Compound	System	Method	Remark	Formation energy w.r.t. H$_2$ gas [eV]
atomic H on CO-precovered Ru(0001) (3.8 CO/nm²)	slab area 1.59 × 10⁻¹⁴ cm² per cell	r2SCAN+rVV10//rev-vdW-DF2	the same calculation in rev-vdW-DF2 missed its lab check on clean surfaces	-0.66